HSE06 predicts that interstitial oxygen near the interface between amorphous HfO2 and the underlying amorphous In2O3 (2.4 Å into the amorphous HfO2 layer from interface #1, charge-+2 geometry bonded to 1 Hf + 2 O, charge--2 geometry bonded to 2 Hf + 2 In) (remark: one site in one model; the glass itself may hold the carrier; the defect moves or rebonds away from this site; this method missed its lab check) has an unrelaxed trap level (+1 → 0, initial-state geometry) above the valence band top of amorphous In2O3 of 2.29 eV, a relaxation energy after the vertical transition from charge +1 to 0 of 1.52 eV and a ΔQ between the relaxed geometries of charge states +1 and 0 of 4.6 amu^½ Å.